First-principles data

OFR2 gives Ba4Pt8AsP3 (space group C222) an electronic DOS in a window of about ±0.4 eV centered on the Fermi energy of 0.370 states/eV per atom and a ΔE_mix vs. I41/amd BaPt₂P and I41/amd BaPt₂As of -3.795 meV per atom.